SrLa5Te8 (space group I-4) by r²SCAN+rVV10 → average volume per atom 32.6 A^3/atom
C8H9N5O2S (space group P-1) by r²SCAN+rVV10 shifted to the HSE06 gap → static refractive index n(0) 1.78, high-frequency dielectric constant ε_∞ 3.16, n(589 nm) 1.82, optical anisotropy Δn in the long-wavelength limit 0.329, 589 nm birefringence 0.363, Abbe number V_d 25
MnIn₂TiO₆ (space group #146) by HSE06 → calculated lowest direct bandgap 2.89 eV
ScInSnF₆ (space group #156) by r²SCAN+rVV10 shifted to the HSE06 gap → ordinary index n_o at 589 nm (E ⊥ c) 1.86, c-axis refractive index at 589 nm 1.79
InGa₃Bi (space group #12) by r2SCAN → Ga–Ga nearest-neighbor distance 2.57 angstrom, shortest Ga–Bi bond length 2.96 angstrom, shortest In–Ga bond length 2.99 angstrom
TiFeIr4Zn2 (space group P4/mmm) by r2SCAN → lightness (L*) 80, CIELAB a* (+ red, − green) 1, CIE 1976 b* coordinate -1, C*_ab 1
Tl₂Ba₃SrCu₂HgO₁₀ (space group #107) by r²SCAN+U → Cu 3d orbital occupancy per atom 9.2, centroid of the occupied Cu 3d PDOS (E_VBM = 0) -3.93 eV, Hg 5d orbital occupancy per atom 9.6, centroid of the occupied Hg 5d PDOS (E_VBM = 0) -7.81 eV, O 2p orbital occupancy per atom 5.1, centroid of the occupied O 2p PDOS (E_VBM = 0) -3.02 eV
TiPdCuZn (space group #216) by r2SCAN → modulus of rigidity 39.3 GPa, E-modulus 109 GPa, Poisson's ratio σ 0.38, crystallographic density D_x 8.39 g/cc, bulk modulus (K) 156 GPa, universal elastic anisotropy (A_U) 4.2
C₁₂H₈FN₃ (space group #2) by r²SCAN+rVV10 → E_above_hull 285 meV per atom, cohesive energy E_c 5.31 eV per atom, crystallographic density D_x 1.57 g/cc
rubidium aluminum tungstate (space group #164) by r2SCAN → shortest W–O bond length 1.74 angstrom, shortest Al–O bond length 1.89 angstrom, shortest Rb–O bond length 3.03 angstrom
CsBa₂Ni₂H₁₁ (space group #139) by HSE06 → calculated band gap 1.11 eV
MnCo (space group Pmm2) by r2SCAN → Mn 3d PDOS at E_F (states/eV/Mn atom) 0.36, Co 3d PDOS at E_F (states/eV/Co atom) 0.62